Simulation summary

PBE0 predicts that orthorhombic VTaO$_{5}$ in Pmm2 has a calculated largest E$_{g}$ near the Fermi energy of 2.985 eV and a calculated energy of the lowest unoccupied state relative to the highest occupied state of 2.985 eV.

HSE06@PBE gives neutral O$_\text{i}$ in trigonal Zr$_{2}$HfS$_{6}$ in P$\bar{3}$m1 (36-atom cell) a calculated largest E$_{g}$ near the Fermi energy of 1.616 eV and a calculated energy of the lowest unoccupied state relative to the highest occupied state of 1.616 eV.

PBE gives triclinic In$_{3}$Sc$_{4}$N$_{7}$ in P$\bar{1}$ a calculated largest E$_{g}$ near the Fermi energy of 1.320 eV and a calculated energy of the lowest unoccupied state relative to the highest occupied state of 1.320 eV.

PBE0 predicts that hexagonal Cr$_{2}$Rb$_{3}$Cl$_{9}$ in P6$_{3}$/mmc has a calculated largest E$_{g}$ near the Fermi energy of 4.412 eV, a calculated energy of the lowest unoccupied state relative to the highest occupied state of 4.412 eV and a largest local magnetic moment (spin contribution) of 2.732 Bohr magnetons.

HSE06 gives Bi$_\text{Ca}$ (next to 2 Se and 4 Te) in cubic Ca$_{4}$Te$_{3}$Se in Pm$\bar{3}$m (25% Bi) a calculated largest E$_{g}$ near the Fermi energy of 0.543 eV and a calculated energy of the lowest unoccupied state relative to the highest occupied state of 0.000 eV.

LDA gives neutral In$_\text{Sc}$ (site 2 of 2) in orthorhombic Sc$_{4}$InYN$_{6}$ in Cmmm (24-atom cell) a calculated largest E$_{g}$ near the Fermi energy of 0.516 eV and a calculated energy of the lowest unoccupied state relative to the highest occupied state of 0.516 eV.

PBE predicts that Fe$_\text{Co}$ in calcite-type CoCO$_{3}$ (1 in 8) (remark: doubtful: the moment doesn't fit the electron count, so bands are partly filled on this k-mesh) has a calculated largest E$_{g}$ near the Fermi energy of 0.444 eV and a calculated energy of the lowest unoccupied state relative to the highest occupied state of 0.000 eV.

HSE06@PBE gives As$_\text{O}$ (next to 5 Mg and 1 Zn) in monoclinic ZnMg$_{4}$O$_{5}$ in C2/m (1 in 15) a calculated largest E$_{g}$ near the Fermi energy of 1.868 eV, a calculated energy of the lowest unoccupied state relative to the highest occupied state of 1.147 eV, a total spin moment per cell of 1 Bohr magnetons and a largest local magnetic moment (spin contribution) of 0.266 Bohr magnetons.

HSE06@PBE predicts that neutral V$_\text{Se}$ (site 2 of 5) in orthorhombic Zn$_{3}$CdMgSe$_{5}$ in Imm2 (30-atom cell) has a calculated largest E$_{g}$ near the Fermi energy of 2.096 eV and a calculated energy of the lowest unoccupied state relative to the highest occupied state of 2.096 eV.

PBE+D3 predicts that neutral V$_\text{Se}$ in a sheet of GaSe (under +2% of biaxial strain in its plane, 36-atom cell) has a calculated largest E$_{g}$ near the Fermi energy of 0.760 eV and a calculated energy of the lowest unoccupied state relative to the highest occupied state of 0.760 eV.

PBE0@PBE predicts that monoclinic Ta$_{2}$ZrCaO$_{8}$ in C2 has a calculated largest E$_{g}$ near the Fermi energy of 6.213 eV and a calculated energy of the lowest unoccupied state relative to the highest occupied state of 6.213 eV.

PBE0 predicts that Sn substituting for B in LiBSiO4 in I-4 (1 in 5) has a calculated largest E$_{g}$ near the Fermi energy of 3.924 eV, a calculated energy of the lowest unoccupied state relative to the highest occupied state of 2.030 eV, a total spin moment per cell of 1 Bohr magnetons and a largest local magnetic moment (spin contribution) of 0.295 Bohr magnetons.